compound  system  method  remark  result
(2×1) oxygen-covered W(110) surface (½ ML in threefold sites)  reaction Mo(CO)6 → Mo(CO)5* + CO*, 1.13 nm² supercell, gas pressure 10 Pa  transition-state theory on optB88-vdW//r2SCAN+rVV10  r2SCAN+rVV10 missed its lab check on sticking probabilities; a bond of the adsorbed molecule is much longer than in the gas  Arrhenius activation energy for reaction from the adsorbed state (250 °C) 0.30 eV; log10 k_fwd (k_fwd in s⁻¹, adsorbed reactant) at 250 °C 9.4; lg(r_f / s⁻¹) per site, reverse reaction excluded, T = 250 °C 1.4
amorphous HfO₂ film surface with an areal OH density of 6.7/nm²  reaction O-H* + Si(nPr)Cl3 → O-Si(nPr)Cl2* + HCl (Si(nPr)Cl3 = trichloro(propyl)silane), 1.19 nm² supercell, gas pressure 10 Pa  transition-state theory on rev-vdW-DF2//r2SCAN+rVV10  this method missed its lab check on sticking probabilities; a higher saddle may lie on the way; includes a rearrangement of the surface; one patch of a glass that a learned potential made; other bonds change too; the saddle may be that of another motion  Arrhenius activation energy for reaction from the adsorbed state (250 °C) 0.37 eV; log10 k_fwd (k_fwd in s⁻¹, adsorbed reactant) at 250 °C 9.6
Ru(0001), with a quarter layer of O in hcp hollows (2×2)  reaction MoO2Cl2 → MoO2Cl* + Cl* at a full inhibitor layer of aniline (bound by aniline → C6H6N* + ½ H2; 4.0 per nm²), 1.76 nm² cell, gas at 10 Pa  transition-state theory on optB88-vdW//r2SCAN+rVV10  not checked against measurements; from a constrained structure, not a true saddle; the inhibitors move aside, over an unknown barrier; the top may be a constrained point on the way into the layer; with estimated vibrations  Arrhenius activation energy for reaction from the adsorbed state (400 °C) 1.44 eV; log10 k_fwd (k_fwd in s⁻¹, adsorbed reactant) at 400 °C 1.7; log10 of the back-reaction rate constant in s⁻¹ at 400 °C 9.9; lg(r_f / s⁻¹) per site, reverse reaction excluded, T = 400 °C -5.9
clean copper (111) surface  reaction Mo(PhEt)2 → Mo(PhEt)* + PhEt* (Mo(PhEt)2 = bis(ethylbenzene)molybdenum), 1.48 nm² supercell, gas pressure 10 Pa  transition-state theory on r2SCAN+rVV10  this method missed its lab check on sticking probabilities; crowded by its periodic images; the adsorbed molecule is an ion; the path was followed in a higher electronic state; the saddle covers only part of the step  Arrhenius activation energy for reaction from the adsorbed state (250 °C) 1.37 eV; log10(ν / s⁻¹) of the reaction out of the adsorbed state at 250 °C 12.8; log10 k_fwd (k_fwd in s⁻¹, adsorbed reactant) at 250 °C -0.5
amorphous Ta2O5 with 4.7 OH per nm², carrying the product of Ru(PhEt)(Et-chd) → RuC8H12* + C8H10* (and then C8H10 leaves to the gas)  reaction Ru(Et-chd)* + H2 → Ru(H2)* + Et-chd (with the co-reactant's H-H bond parted), 1.27 nm² supercell, gas pressure 10 Pa  transition-state theory on HSE06-D3(BJ)//r2SCAN+rVV10  not checked against measurements; a barrierless path may exist; a higher saddle may lie on the way; a lower path may exist; includes a rearrangement of the surface; one patch of a glass that a learned potential made; the precursor's own reaction is doubtful; the slab has a lower form  Arrhenius activation energy for reaction from the adsorbed state (250 °C) 1.31 eV; log10 k_fwd (k_fwd in s⁻¹, adsorbed reactant) at 250 °C 0.7
H/Ge(100)-(2×1) at one H per dimer atom  reaction Ge-H* + MoOCl4 → Ge-Cl* + MoHOCl3, 1.28 nm² supercell, gas pressure 10 Pa  transition-state theory on rev-vdW-DF2//r2SCAN+rVV10  this method missed its lab check on sticking probabilities; an electron probably moves on adsorption  Arrhenius activation energy for reaction from the adsorbed state (250 °C) 0.76 eV; log10 k_fwd (k_fwd in s⁻¹, adsorbed reactant) at 250 °C 4.7
bare Pt(111)  reaction Ru(tmm)(CO)3 → Ru(tmm)(CO)2* + CO* (Ru(tmm)(CO)3 = tricarbonyl(trimethylenemethane)ruthenium) at a full inhibitor layer of pyridine (bound by pyridine → C5H4N* + ½ H2; 4.2 per nm²), less one molecule per cell,, 1.67 nm² cell, gas at 10 Pa  transition-state theory on optB88-vdW//r2SCAN+rVV10  not checked against measurements; from a constrained structure, not a true saddle; the inhibitors move aside, over an unknown barrier; the top may be a constrained point on the way into the layer; with estimated vibrations  Arrhenius activation energy for reaction from the adsorbed state (250 °C) 0.72 eV; log10 k_fwd (k_fwd in s⁻¹, adsorbed reactant) at 250 °C 5.1; log10 of the back-reaction rate constant in s⁻¹ at 250 °C 3.5; lg(r_f / s⁻¹) per site, reverse reaction excluded, T = 250 °C -2.4
clean c-TaN(100), distorted  reaction Ru(chd)(CO)3 → C9H7O3Ru* + H* (by C-H scission, on the surface's metal atoms; Ru(chd)(CO)3 = tricarbonyl(1,3-cyclohexadiene)ruthenium), 1.54 nm² supercell, gas pressure 10 Pa  transition-state theory on r2SCAN+rVV10  this method missed its lab check on sticking probabilities; a structure isn't fully relaxed; other bonds change too; the ideal slab's distortion is peculiar to this cell  Arrhenius activation energy for reaction from the adsorbed state (250 °C) 1.20 eV; log10(ν / s⁻¹) of the reaction out of the adsorbed state at 250 °C 13.2; log10 k_fwd (k_fwd in s⁻¹, adsorbed reactant) at 250 °C 1.6; base-10 logarithm of the reactive sticking coefficient, 250 °C 0.0
amorphous Al₂O₃ film surface with an areal OH density of 7.2/nm²  reaction O-H* + ZnEt2 → O-ZnEt* + C2H6 (ZnEt2 = diethylzinc) at a full inhibitor layer of (dimethylamino)trimethylsilane (bound by SiMe3(NMe2) + H* → SiC3H9* + C2H7N; 2.7 per nm²), 1.11 nm² supercell, gas pressure 10 Pa  transition-state theory on rev-vdW-DF2//r2SCAN+rVV10  not checked against measurements; one patch of a glass that a learned potential made; the slab has a lower form; with estimated vibrations  Arrhenius activation energy for reaction from the adsorbed state (250 °C) 0.67 eV; log10 k_fwd (k_fwd in s⁻¹, adsorbed reactant) at 250 °C 5.6; log10 of the back-reaction rate constant in s⁻¹ at 250 °C -1.8; base-10 logarithm of the reactive sticking coefficient, 250 °C -6.5
AlN(0001), with NH2 on three in four of the top Al atoms and NH3 on the rest, carrying the product of N-H* + Ru(acac)3 → N-Ru(acac)2* + Hacac  reaction Ru(acac)2* + H2 → RuH(acac)* + Hacac, 1.00 nm² supercell, gas pressure 10 Pa  transition-state theory on optB88-vdW//r2SCAN+rVV10  not checked against measurements; a lower path may exist; the polar slab has an unscreened field; the precursor's own reaction is doubtful  Arrhenius activation energy for reaction from the adsorbed state (250 °C) 1.02 eV; log10 k_fwd (k_fwd in s⁻¹, adsorbed reactant) at 250 °C 0.5; base-10 logarithm of the reactive sticking coefficient, 250 °C -12.5
methylated amorphous SiO2 (a model of SiOCH), with 2.8 Si-CH3 and 1.4 OH per nm², carrying the product of O-H* + Mo(C6H6)2 → O-Mo(C6H6)(C6H6·H)*  reaction Mo(C6H6)(C6H6·H)* + H2 → Mo(C6H6·H)(H2)* + C6H6 (with the co-reactant's H-H bond parted), 1.45 nm² supercell, gas pressure 10 Pa  transition-state theory on HSE06-D3(BJ)//r2SCAN+rVV10  not checked against measurements; a lower path may exist; one patch of a glass that a learned potential made; the slab may have a lower form  Arrhenius activation energy for reaction from the adsorbed state (250 °C) 0.84 eV; log10 k_fwd (k_fwd in s⁻¹, adsorbed reactant) at 250 °C 3.1; base-10 logarithm of the reactive sticking coefficient, 250 °C -9.5
amorphous WO3 with 4.1 OH per nm² (a model of tungsten's native oxide), carrying the product of O-H* + Ru(dmbd)(CO)3 → O-Ru(CO)3(dmbd·H)*  reaction Ru(CO)3(dmbd·H)* + H2 → Ru(CO)2(dmbd·H)(H2)* + CO, 1.46 nm² supercell, gas pressure 10 Pa  transition-state theory on HSE06-D3(BJ)//r2SCAN+rVV10  not checked against measurements; one patch of a glass that a learned potential made; the ligand could probably leave far faster unaided; the saddle may be that of another motion; with estimated vibrations  Arrhenius activation energy for reaction from the adsorbed state (250 °C) 1.37 eV; log10 k_fwd (k_fwd in s⁻¹, adsorbed reactant) at 250 °C 1.3; log10 of the back-reaction rate constant in s⁻¹ at 250 °C 8.5; base-10 logarithm of the reactive sticking coefficient, 250 °C -11.3
amorphous RuO₂ film on Ru(0001) bearing 3.8 OH/nm² (model of the native oxide on Ru)  reaction [C4H9S]* + MoCl5 → Cl* + [C4H9S]MoCl4 at a full inhibitor layer of butanethiol (bound by BuSH + OH* → C4H9S* + H2O; 3.8 per nm²), 1.57 nm² supercell, gas pressure 10 Pa  transition-state theory on optB88-vdW//r2SCAN+rVV10  not checked against measurements; an unconfirmed saddle; its electronic state is in doubt; one patch of a glass that a learned potential made; the adsorbed precursor is ionized, so this holds only at about one per cell; with estimated vibrations  Arrhenius activation energy for reaction from the adsorbed state (400 °C) 0.23 eV; log10 k_fwd (k_fwd in s⁻¹, adsorbed reactant) at 400 °C 9.4
hydroxylated monoclinic ZrO2(-111), with 4.5 bridging OH per nm², carrying the product of O-H* + Mo(MeCp)(CO)2(NO) → O-Mo(CO)2(NO)* + MeCpH  reaction Mo(CO)2(NO)* + H2 → Mo(CO)(NO)(H2)* + CO (with further changes of bonds, with the co-reactant's H-H bond parted), 1.33 nm² supercell, gas pressure 10 Pa  transition-state theory on optB88-vdW//r2SCAN+rVV10  not checked against measurements; the reference surface relaxed to a lower form  Arrhenius activation energy for reaction from the adsorbed state (250 °C) 1.05 eV; log10 k_fwd (k_fwd in s⁻¹, adsorbed reactant) at 250 °C 0.0; log10 of the back-reaction rate constant in s⁻¹ at 250 °C 12.4; base-10 logarithm of the reactive sticking coefficient, 250 °C -12.1
Si(110), with one H on each top Si atom  reaction Si-H* + RuO4 → Si-(RuO4·H)*, 1.25 nm² cell, gas at 10 Pa  transition-state theory on r2SCAN+rVV10  this method missed its lab check on sticking probabilities; a lower path may exist; a lower, reacted state exists; an electron probably moves on adsorption  Arrhenius activation energy for reaction from the adsorbed state (250 °C) 0.15 eV; log10(ν / s⁻¹) of the reaction out of the adsorbed state at 250 °C 11.9; log10 k_fwd (k_fwd in s⁻¹, adsorbed reactant) at 250 °C 10.5
Si0.5Ge0.5(100), with OH on each dimer's Si and H on its Ge, on alternate sides of the row  reaction O-H* + Ru(tmm)(CO)3 → O-Ru(CO)3(tmm·H)* (Ru(tmm)(CO)3 = tricarbonyl(trimethylenemethane)ruthenium), 1.22 nm² cell, gas at 10 Pa  transition-state theory on ωB97M-V//r2SCAN+rVV10  r2SCAN+rVV10 missed its lab check on sticking probabilities; a lower path may exist; one random arrangement of the alloy; the saddle covers only part of the step; the saddle may be that of another motion  Arrhenius activation energy for reaction from the adsorbed state (250 °C) 1.16 eV; log10 k_fwd (k_fwd in s⁻¹, adsorbed reactant) at 250 °C 0.9; log10 of the back-reaction rate constant in s⁻¹ at 250 °C 0.3; lg(r_f / s⁻¹) per site, reverse reaction excluded, T = 250 °C -7.7
clean C54-TiSi₂(001)  reaction Hf(NMe2)4 → C8H23HfN4* + H* (by C-H scission; Hf(NMe2)4 = tetrakis(dimethylamido)hafnium) at a full inhibitor layer of (dimethylamino)trimethylsilane (bound by SiMe3(NMe2) → SiC3H9* + C2H6N*; 1.3 per nm²), 1.57 nm² supercell, gas pressure 10 Pa  transition-state theory on rev-vdW-DF2//r2SCAN+rVV10  not checked against measurements; the slab has a lower form; with estimated vibrations  Arrhenius activation energy for reaction from the adsorbed state (250 °C) 0.84 eV; log10 k_fwd (k_fwd in s⁻¹, adsorbed reactant) at 250 °C -0.1; log10 of the back-reaction rate constant in s⁻¹ at 250 °C 10.0; base-10 logarithm of the reactive sticking coefficient, 250 °C -14.2
clean (100)-oriented TiC surface  reaction [C4H9S]* + Ru(EtCp)2 → EtCp* + [C4H9S]Ru(EtCp) (Ru(EtCp)2 = bis(ethylcyclopentadienyl)ruthenium) at a full inhibitor layer of butanethiol (bound by BuSH → C4H9S* + H*; 2.5 per nm²), 1.21 nm² supercell, gas pressure 10 Pa  transition-state theory on r2SCAN+rVV10  not checked against measurements; from a constrained structure, not a true saddle; with estimated vibrations  Arrhenius activation energy for reaction from the adsorbed state (250 °C) 3.36 eV; log10(ν / s⁻¹) of the reaction out of the adsorbed state at 250 °C 13.1; log10 k_fwd (k_fwd in s⁻¹, adsorbed reactant) at 250 °C -19.3; base-10 logarithm of the reactive sticking coefficient, 250 °C -28.7
amorphous Si2N2O with 1.7 NH2, 3.4 OH and 3.4 NH per nm²  reaction N-H* + Ru(EtCp)2 → N-Ru(EtCp)* + EtCpH (Ru(EtCp)2 = bis(ethylcyclopentadienyl)ruthenium) at a full inhibitor layer of (dimethylamino)trimethylsilane (bound by SiMe3(NMe2) + H* → SiC3H9* + C2H7N; 2.5 per nm²), 1.18 nm² cell, gas at 10 Pa  transition-state theory on r2SCAN+rVV10  not checked against measurements; a higher saddle may lie on the way; from a constrained structure, not a true saddle; its edge-sharing tetrahedra may be unusually reactive; one patch of a glass that a learned potential made; the slab has a lower form; with estimated vibrations  Arrhenius activation energy for reaction from the adsorbed state (250 °C) 3.37 eV; log10(ν / s⁻¹) of the reaction out of the adsorbed state at 250 °C 12.8; log10 k_fwd (k_fwd in s⁻¹, adsorbed reactant) at 250 °C -19.7; log10 of the back-reaction rate constant in s⁻¹ at 250 °C 10.0; base-10 logarithm of the reactive sticking coefficient, 250 °C -32.5
clean (100)-oriented TiN surface  reaction [C6H5S]* + Mo(CO)6 → [C6H5S]Mo(CO)5* + CO at a full inhibitor layer of benzenethiol (bound by PhSH → C6H5S* + ½ H2; 2.8 per nm²), less one molecule per cell,, 1.78 nm² supercell, gas pressure 10 Pa  transition-state theory on optB88-vdW//r2SCAN+rVV10  not checked against measurements; its electronic state is in doubt; with estimated vibrations  Arrhenius activation energy for reaction from the adsorbed state (250 °C) 1.35 eV; log10 k_fwd (k_fwd in s⁻¹, adsorbed reactant) at 250 °C 0.0